Within transition-state theory on rev-vdW-DF2//r2SCAN+rVV10 (no better than guessing on published processes), the initial uptake of bis(ethylcyclopentadienyl)ruthenium after the inhibitor trimethoxy(propyl)silane (100 Pa; a full layer wherever it stays) on clean (100) face of TiN versus amorphous Si3N4 carrying 4.3 NH2 and 4.3 NH groups per square nanometer (precursor at 10 Pa) (remark: this method missed its lab check on sticking probabilities; first steps on ideal surfaces, not a film's selectivity; one patch of a glass that a learned potential made; the limits are for a further step that takes 1 s or no time; the slab has a lower form; this approach missed its lab check on selectivity) is found to have a lower limit of log10 of the uptake rate on TiN(100) over that on Si3N4 at 150 °C of 14.8, a lower limit of log10 of the uptake rate on TiN(100) over that on Si3N4 at 250 °C of 12.1, a lower limit of log10 of the uptake rate on TiN(100) over that on Si3N4 at 350 °C of 10.2, an upper end of the estimated range of log10 of the TiN(100)-to-Si3N4 uptake rate ratio at 150 °C of 18.7, an upper end of the estimated range of log10 of the TiN(100)-to-Si3N4 uptake rate ratio at 250 °C of 15.2 and an upper end of the estimated range of log10 of the TiN(100)-to-Si3N4 uptake rate ratio at 350 °C of 12.9.